{"formula": "diamond cubic Si", "case": "Sn_Si–C_i, charge -1, spin 1/2, about Cs symmetry, nucleus: Si with 4 Si at 2.35 to 2.36 Å, 4.17 Å from the atom with the most spin", "xc": "HSE", "remark": "probably depends on the cell's size; the isotropic part lacks core polarization", "smallest-magnitude principal value of the ²⁹Si hyperfine tensor [MHz]": -21.3, "middle principal silicon-29 HFC value by magnitude [MHz]": -21.6, "largest-magnitude principal component of A(²⁹Si) [MHz]": -22.2}